Computed values

## defect chalcopyrite cadmium gallium telluride
Boltzmann equation in r²SCAN results
coherence fraction κ$_C$/(κ$_P$ + κ$_C$) at 300 K from r2SCAN BTE calculations: 1.11 %
κ$_{ph}$ anisotropy ratio (max/min, 300 K, r2SCAN-BTE): 1.19
smallest principal value of the lattice thermal conductivity tensor at 300 K from the Boltzmann transport equation with r²SCAN: 3.38 W m-1 K-1
average phonon linewidth-to-frequency ratio at 300 K from the Boltzmann transport equation with r2SCAN: 1.00 %
direction-averaged lattice contribution to the thermal conductivity at 300 K from Boltzmann transport theory at the r2SCAN level: 3.60 W m-1 K-1
average lattice thermal conductivity at 300 K for a grain size of 20 nm (r2SCAN): 0.983 W m-1 K-1

## Cd$_5$OS$_4$ [I$\bar{4}$, #82], temperature: 300
Boltzmann equation in r²SCAN results
direction-averaged lattice contribution to the thermal conductivity at 300 K from Boltzmann transport theory at the r2SCAN level: 6.59 W m-1 K-1
lattice thermal conductivity along the least conductive direction at 300 K (r2SCAN): 5.52 W m-1 K-1
κ$_{ph}$ anisotropy ratio (max/min, 300 K, r2SCAN-BTE): 1.29
average phonon linewidth-to-frequency ratio at 300 K from the Boltzmann transport equation with r2SCAN: 1.00 %
coherence fraction κ$_C$/(κ$_P$ + κ$_C$) at 300 K from r2SCAN BTE calculations: 1.66 %

## La2SnSe [I41/amd]
r2SCAN meta-GGA results
formation energy per atom: -1.60 eV/atom

## Zn$_3$MnSe$_4$ [P$\bar{4}$3m, #215], (100) surface
r²SCAN+rVV10 results
surface energy γ: 0.68 J m-2

## SmMn$_6$Sn$_6$ [P6/mmm, #191], (11$\bar{2}$2) surface
r2SCAN meta-GGA results
surface energy γ: 1.02 J m-2

## PdV$_2$O$_6$ [C2/c, #15], (11$\bar{1}$) surface
r²SCAN+U results
surface energy γ: 0.50 J m-2

## Ag$_2$HgGeSe$_2$S$_2$ [C2, #5]
HSE06 hybrid DFT results
computed minimum direct energy gap: 0.93 eV

## GdTaSi [P4/nmm, #129]
r2SCAN meta-GGA results
density ρ: 9.64 g/cm^3
energy relative to competing phases: -21 meV per atom
cohesive energy E$_c$: 6.19 eV/atom
density of states at the Fermi level: 0.25 per eV per atom

## Ba2BiIrO6 [R-3]
r2SCAN meta-GGA results
remark: the magnetic order is undecided
total magnetic moment per atom: 0.20 μB per atom

## Ta$_2$MnFe$_3$ [P6$_3$/mmc, #194]
r2SCAN meta-GGA results
formation energy per atom: -0.08 eV/atom

## ordered HgSn$_{0.5}$Si$_{0.5}$P$_2$ [I$\bar{4}$, #82]
r2SCAN meta-GGA results
formation energy per atom: -0.06 eV/atom

## K$_3$BAs$_2$ [C2/c, #15]
rev-vdW-DF2 results
average volume per atom: 30.5 A^3/atom